DFT results

- Σ65 (740)[001] symmetric tilt grain boundary in fcc Rh: r2SCAN meta-GGA shortest Rh-Rh distance 2.38 Å